Formula & System & Theory & Remark & O 1s core ionization energy (relative to the vacuum level of the surface with no adsorbate, calibrated using one experimental peak) [eV] & Binding energy offset of the oxygen 1s photoemission peak from the substrate's own peak [eV] \\
\hline
SiO$_2$ (amorphous, 4.1 surface OH per nm²) & surface O atom (bonded to H and Si, and to Al of the adsorbate; donating an H bond to O; 0.1 Å below the adsorbate-free surface's top heavy atom) beside intact adsorbed AlMe3, adsorption density 0.69 nm⁻² & HSE06 ΔSCF on r2SCAN+rVV10 geometries & its lab check passed, but had no case like this; one small patch, and a learned potential made the glass; the surface is metastable, as it has a lower form; at best metastable, as a reacted form is lower & 538.72 & 0.55 \\